{"formula": "non-crystalline HfO2 with 6.7 surface OH groups per square nanometer", "case": "reaction [C4H10O3Si]H* + HfCl4 → [C4H10O3Si]HfCl3* + HCl at a full inhibitor layer of butyltrihydroxysilane (bound by Si(nBu)(OH)3 + OH* → SiC4H11O3* + H2O; 4.2 per nm²), 1.19 nm² cell, gas at 10 Pa", "xc": "transition-state theory on rev-vdW-DF2//r2SCAN+rVV10", "remark": "not checked against measurements; from a constrained structure, not a true saddle; one patch of a glass that a learned potential made; the products lie above the transition state; the reference layer relaxed to a lower form; the separated products may be too high; with estimated vibrations", "log10 of the net rate per site in s⁻¹, ignoring competing reactions (150 °C)": -3.6, "log10 of the net rate per site in s⁻¹, ignoring competing reactions (250 °C)": -3.1, "log10 of the net rate per site in s⁻¹, ignoring competing reactions (350 °C)": -2.8}
{"formula": "bare a-Al2O3", "case": "reaction [C6H5N]H* + Ru(EtCp)2 → [C6H5N]Ru(EtCp)* + EtCpH (Ru(EtCp)2 = bis(ethylcyclopentadienyl)ruthenium) at a full inhibitor layer of aniline (bound by aniline → C6H6N* + H*; 2.7 per nm²), less one molecule per cell,, 1.11 nm² cell", "xc": "rev-vdW-DF2//r2SCAN+rVV10", "remark": "not checked against measurements; one patch of a glass that a learned potential made", "transition-state energy (relative to the separated reactants) [eV]": 2.51, "reaction energy (from the separated reactants to the adsorbed products) [eV]": 1.22, "reaction energy (from the separated reactants to the separated products) [eV]": 1.88}
{"formula": "clean (110) surface of tungsten", "case": "reaction [C4H9S]* + AlCl3 → Cl* + [C4H9S]AlCl2* at a full inhibitor layer of butanethiol (bound by BuSH → C4H9S* + ½ H2; 6.1 per nm²), 1.48 nm² cell, gas at 10 Pa", "xc": "transition-state theory on optB88-vdW//r2SCAN+rVV10", "remark": "not checked against measurements; from a constrained structure, not a true saddle; the top may be a constrained point on the way into the layer; with estimated vibrations", "log10 of the rate constant of the reaction from the adsorbed state in s⁻¹ (250 °C)": -15.7}
{"formula": "clean (111) surface of copper", "case": "reaction [C4H3S]* + Ru(tmm)(CO)3 → [C4H3S]Ru(tmm)(CO)2* + CO (Ru(tmm)(CO)3 = tricarbonyl(trimethylenemethane)ruthenium) at a full inhibitor layer of thiophene (bound by thiophene → C4H3S* + ½ H2; 4.7 per nm²), less one molecule per cell,, 1.48 nm² cell, gas at 10 Pa", "xc": "transition-state theory on rev-vdW-DF2//r2SCAN+rVV10", "remark": "not checked against measurements; an unconfirmed saddle; the separated products may be too high; with estimated vibrations", "log10 of the net rate per site in s⁻¹, ignoring competing reactions (150 °C)": -18.9, "log10 of the net rate per site in s⁻¹, ignoring competing reactions (250 °C)": -15.5, "log10 of the net rate per site in s⁻¹, ignoring competing reactions (350 °C)": -13.2}
{"formula": "bare TiN(100)", "case": "inhibitor layer of benzaldehyde (bound by benzaldehyde → benzaldehyde*), 1.78 nm² cell", "xc": "RPBE//r2SCAN+rVV10", "remark": "r2SCAN+rVV10 missed its lab check on layers' densities and losses; some of the full layer's molecules are radicals", "saturation coverage (until sites run out or further molecules gain over 0.5 eV less than the first) [molecules per nm²]": 2.8}
{"formula": "clean (0001) surface of ruthenium", "case": "reaction Ru(tmm)(CO)3 → C7H5O3Ru* + H* (by C-H scission; Ru(tmm)(CO)3 = tricarbonyl(trimethylenemethane)ruthenium) at a full inhibitor layer of butylsilane (bound by SiH3(nBu) → SiC4H10* + H2; 6.3 per nm²), less one molecule per cell,, 1.57 nm² cell", "xc": "r2SCAN+rVV10", "remark": "not checked against measurements; from a constrained structure, not a true saddle; the inhibitors move aside, over an unknown barrier; the reference layer relaxed to a lower form", "transition-state energy (relative to the separated reactants) [eV]": 4.23, "activation barrier (from the adsorbed state) [eV]": 4.64, "shift of the transition-state energy by the inhibitor (inhibited less uninhibited surface, each at its best site) [eV]": 7.86}
{"formula": "α-cristobalite SiO2(101) with a surface Si-H density of 4.9 nm⁻²", "case": "reaction Si-H* + Hf(NEtMe)4 → Si-NEtMe* + HfH(NEtMe)3 (Hf(NEtMe)4 = tetrakis(ethylmethylamido)hafnium), 1.63 nm² cell, gas at 10 Pa", "xc": "transition-state theory on r2SCAN+rVV10", "remark": "this method missed its lab check on sticking probabilities; an unconfirmed saddle; with estimated vibrations", "Arrhenius activation energy of the reaction from the adsorbed state (250 °C) [eV]": 0.48, "log10 of the prefactor of the reaction from the adsorbed state in s⁻¹ (250 °C)": 8.7, "log10 of the rate constant of the reaction from the adsorbed state in s⁻¹ (250 °C)": 4.1, "log10 of the reverse rate constant in s⁻¹ (250 °C)": 11.2, "log10 of the reaction probability per collision (250 °C)": -9.2}
{"formula": "Si(100)-(2×1), with one Cl on each dimer atom", "case": "reaction Ru(tmm)(CO)3 → Ru(tmm)(CO)2* + CO (Ru(tmm)(CO)3 = tricarbonyl(trimethylenemethane)ruthenium), 1.18 nm² cell, gas at 10 Pa", "xc": "transition-state theory on rev-vdW-DF2//r2SCAN+rVV10", "remark": "not checked against measurements", "Arrhenius activation energy of desorption of the gaseous product (250 °C) [eV]": 0.05, "log10 of the rate constant of desorption of the gaseous product in s⁻¹ (250 °C)": 12.9}
{"formula": "amorphous MoO3 with 4.1 OH per nm² (a model of molybdenum's native oxide), carrying the product of O-H* + MoO2(acac)2 → O-MoO2(acac)* + Hacac", "case": "H2 adsorbed, 1.46 nm² cell", "xc": "transition-state theory on optB88-vdW//r2SCAN+rVV10", "remark": "not checked against measurements; one patch of a glass that a learned potential made; the precursor's own reaction is doubtful", "Arrhenius activation energy of molecular desorption (250 °C) [eV]": 0.03, "log10 of the rate constant of molecular desorption in s⁻¹ (150 °C)": 11.9, "log10 of the rate constant of molecular desorption in s⁻¹ (250 °C)": 12.0, "log10 of the rate constant of molecular desorption in s⁻¹ (350 °C)": 12.0, "log10 of the rate constant of molecular desorption in s⁻¹ (450 °C)": 12.0}
{"formula": "amorphous Si3N4 with 4.3 NH2 and 4.3 NH per nm², carrying the product of N-H* + Ru(cymene)(chd) → N-Ru(cymene)(chd·H)*", "case": "reaction Ru(cymene)(chd·H)* + H2 → RuH(cymene)(chd·H)* + H* (with that H on an atom that held the fragment), 1.16 nm² cell", "xc": "optB88-vdW//r2SCAN+rVV10", "remark": "not checked against measurements; a lower path may exist; its edge-sharing tetrahedra may be unusually reactive; one patch of a glass that a learned potential made; the reference surface relaxed to a lower form; the slab has a lower form; the surface rearranged as it relaxed", "activation barrier (from the adsorbed state) [eV]": 1.18, "transition-state energy (relative to the separated reactants) [eV]": 1.04}
{"formula": "0.50 ML O/Mo(110) in the (2×1) phase (3-fold hollow sites)", "case": "reaction Hf(NMe2)4 → HfC6H18N3* + C2H6N* (Hf(NMe2)4 = tetrakis(dimethylamido)hafnium) at a full inhibitor layer of aniline (bound by aniline → C6H6N* + ½ H2; 3.9 per nm²), less one molecule per cell,, 1.82 nm² cell, gas at 10 Pa", "xc": "transition-state theory on rev-vdW-DF2//r2SCAN+rVV10", "remark": "not checked against measurements; from a constrained structure, not a true saddle; the inhibitors move aside, over an unknown barrier; the top may be a constrained point on the way into the layer; with estimated vibrations", "log10 of the rate constant of the reaction from the adsorbed state in s⁻¹ (250 °C)": -12.3}
{"formula": "Cu2O(100) with 5.6 bridging OH per nm² (a model of copper's native oxide), carrying the product of O-H* + Mo(NtBu)2(NMe2)2 → O-Mo(NtBu)2(NMe2)* + HNMe2", "case": "reaction Mo(NtBu)2(NMe2)* + H2 → MoH(NtBu)2* + HNMe2, 1.43 nm² cell", "xc": "HSE06-D3(BJ)//r2SCAN+rVV10", "remark": "not checked against measurements", "reaction energy (from the separated reactants to the adsorbed products) [eV]": -0.14, "reaction energy (from the separated reactants to the separated products) [eV]": 0.76, "desorption energy of the gaseous product [eV]": 0.90}